Compound, Symmetry, System, Theory, Result
Cs2Rh2NiS4, Fmmm, -, HSE06, maximum site-projected spin moment 0.714 Bohr magnetons
HfZrTiS3Se3, R3, -, r2SCAN+D3(BJ), directional harmonic mean hole mass ⟨1/mh*⟩⁻¹ 0.274 m_e; optical transition energy (median) 2.737 eV; mixing energy relative to Zr2TiS3Se3 and Hf2TiS3Se3 in the R3 structure 0.165 meV/atom
Mn3Co, P63/mmc, "Fe substituting for Mn, 1 in 18", mBEEF, density of states within about 0.4 eV of the Fermi energy 1.070 states/eV per atom
MgEr2, I4/mmm, -, PBEsol+SOC, density of states within about 0.2 eV of the Fermi energy 4.857 states/eV per atom; maximum site-projected spin moment 2.239 Bohr magnetons; magnitude of the largest atomic orbital magnetic moment 3.238 Bohr magnetons